First-principles data

(010) TiWO4 surface (space group P21212), 9.9 Å film
functional: HSEsol
remark: doubtful: it includes the strain energy of another functional's geometry
surface energy: 0.5 J/m^2

VB2F8 (space group C2/m), oxygen atom occupying a fluorine lattice site (site 3 of 3), 6.25% O
functional: LDA
total magnetization of the cell: 5 μ_B
highest spin magnetic moment among all atomic sites: 3.009 μ_B

(10-10) Ga3RhSc2 surface (space group P63/mmc), 4.5 Å film
functional: optB88-vdW
workfunction: 3.6 eV

BaMnS2O8 (space group P321), neutral O vacancy (3-fold site), 36-atom cell
functional: HSE06
total magnetization of the cell: 15 μ_B
highest spin magnetic moment among all atomic sites: 4.430 μ_B

W3TaS5Se3 (space group Pm), neutral tungsten vacancy defect (next to 2 S and 4 Se), 24-atom cell, from the pure elements
functional: SOGGA
remark: doubtful: it includes the strain energy of another functional's geometry
E_f: 4.3 eV

Al3Ru8Ti5 (space group P2/m), cadmium atom occupying an aluminum lattice site (site 2 of 2), 1 in 6
functional: r²SCAN-L
density of electronic states g(E) within roughly 0.4 eV on either side of the Fermi level: 0.478 states/eV per atom

TaAs (space group I41md), copper atom occupying a tantalum lattice site, 1 in 18
functional: r²SCAN
a: 3.446 Å
cell length c: 11.70 Å
⟨d⟩ from the doped site to its 6 NNs: 2.617 Å
volume change per atom: -0.039 %

CoRb2S2 (space group Ibam), strontium atom occupying a rubidium lattice site, 1 in 12
functional: HSE12
remark: not the ground state
computed largest energy gap near the Fermi level: 2.230 eV
computed occupied-unoccupied gap: 2.230 eV
total magnetization of the cell: 17 μ_B
highest spin magnetic moment among all atomic sites: 2.643 μ_B

(100) TaZr3N2 surface (space group Cmcm), 11.4 Å film
functional: r²SCAN
average distance from each atom to its closest neighbor: 2.197 Å
slab thickness d between the centres of the outermost atoms: 10.50 Å
smallest interatomic separation: 2.130 Å

InAu6 (space group P4/mmm), magnesium atom occupying an indium lattice site, 1 in 4
functional: LDA
remark: doubtful: it includes the strain energy of another functional's geometry
substitutional energy: -1.1 eV

Ca2Ba2As2O (space group I4/mmm), sulfur atom occupying an arsenic lattice site, 1 in 10
functional: MACE-MPA-0 (machine-learned potential)
substitutional energy: -0.9 eV

PtSn2S4Se2 (space group Cm)
functional: HSE06+D3
a: 18.89 Å
length of lattice vector b: 3.658 Å
cell length c: 5.982 Å
crystal density: 5.774 g/cm^3
average distance from each atom to its closest neighbor: 2.484 Å
conventional-cell β: 90.90 degrees

InNi2O4 (space group I41/amd)
functional: HSE06
remark: doubtful: the cells may be in different spin or electronic states, so their differences needn't come from the stated change
density of electronic states g(E) within roughly 0.4 eV on either side of the Fermi level: 0.183 states/eV per atom

BaAu2Sn2 (space group P4/nmm), (100) surface, 9.5 Å film
functional: LDA
remark: doubtful: it includes the strain energy of another functional's geometry
surface energy: 0.8 J/m^2

MoTe2, chromium atom occupying a molybdenum lattice site in a sheet, 1 in 12
functional: PBEsol
ionization potential (IP): 4.9 eV

RhCoZnSn (space group F-43m), (110) surface, 6.4 Å film
functional: HISS
remark: doubtful
spin polarization near E_F: 20.15 %